First-principles data

hexagonal Cs2NaC6N9 (No. 176), (10-10) facet, N termination above Cs2C2N2, from the bulk band edges
functional: r²SCAN
electron affinity (EA): 0.83 eV